Simulation summary

YScIn$_{2}$N$_{4}$ (Cm, no. 8), shear strain of +3% between the [001] and [010] directions; vdW-DF-cx (remark: doubtful); hole effective mass m$_{h}$* harmonically averaged over directions 0.564 m0